Calculated properties

## LiMgAuSn (F-43m), r2SCAN structure
LAK results
remark: the lattice has imaginary phonons at 295 K in one or more functionals
ballistic conductance per area (across the (001) plane): 0.224 ×10¹⁵ S/m²
ballistic conductance per area (across the (110) plane): 0.227 ×10¹⁵ S/m²
ballistic conductance per area (across the (111) plane): 0.235 ×10¹⁵ S/m²